Simulation summary

When monoclinic FePtSi₂ [P2₁/c, monoclinic] is calculated with r²SCAN, the lowest energy among non-FM spin configurations, referenced to FM is -77 meV per magnetic atom.

We ran r²SCAN on rhombohedral Y₉C [R3̄m, rhombohedral] and found that its ΔHf is -0.12 eV/atom.

We ran r²SCAN on Ba6Bi2O11 [P1] (no spin) and found that its ΔHf is -2.33 eV/atom.

We ran r²SCAN on orthorhombic K₂LiTa₃O₉ [Pbam, orthorhombic] and found that its computed energy gap is 2.61 eV.

When monoclinic ordered NiCoSe₀.₅S₃.₅ [Pm, monoclinic] is calculated with r²SCAN, the ΔHf is -0.40 eV/atom.

When rhombohedral Bi₂Sb₂Se₃ [R3̄m, rhombohedral] is calculated with r2SCAN+D4, the incompressibility is 32 GPa.

We ran r²SCAN on Mn4AsPo3 [P-6m2] and found that its ΔHf is -0.25 eV/atom.

When cubic VWCr₂ [Fm3̄m, cubic] is calculated with r²SCAN, the ΔHf is 0.05 eV/atom.

We ran r²SCAN on triclinic Ga₂AlB₃ [P1̄, triclinic] (no spin) and found that its volumetric mass density is 4.42 g/cm^3, its cohesive energy is 4.59 eV/atom and its total DOS at the Fermi energy is 0.174 per eV per atom.

When monoclinic Ir₂VO₇ [P2₁/c, monoclinic] is calculated with r2SCAN+rVV10 (remark: the magnetic order is undecided), the net magnetic moment μ is 0.04 Bohr magnetons per atom.

We ran HSE06 on orthorhombic K₂ZnH₂O [Cmcm, orthorhombic] and found that its computed energy gap is 4.02 eV.

When Sr2AlIrS5 [Pnma] is calculated with r²SCAN, the computed energy gap is 1.85 eV.

We ran r2SCAN+U on rhombohedral Li₃MnAl₂NbO₇ [R3m, rhombohedral] and found that its magnetisation with non-collinear order allowed is 0.00 T and its net moment per magnetic atom from an unconstrained noncollinear calculation is 0.00 μ_B.

We ran r2SCAN+rVV10 on orthorhombic AgCu₂AsS₄ [Pmn2₁, orthorhombic] and found that its shear modulus of elasticity is 26 GPa and its Young modulus is 70 GPa.

We ran r²SCAN on trigonal Mo₃CrFe₆Ge₂ [P3m1, trigonal] and found that its shear modulus of elasticity is 108 GPa and its Young modulus is 273 GPa.

We ran r2SCAN+rVV10 on rhombohedral ScInTe₂ [R3̄m, rhombohedral] and found that its ΔHf is -0.99 eV/atom.